Simulation summary

reaction Ru(PhEt)(chd)* → Ru(chd)* + PhEt* on Ru(10-15), PhEt: ethylbenzene, chd: 1,3-cyclohexadiene by rev-vdW-DF2 (remark: this method puts whole depositions too far uphill; a bond is so stretched that an adsorbate may be little more than its pieces) → reaction energy with each species adsorbed separately -0.61 eV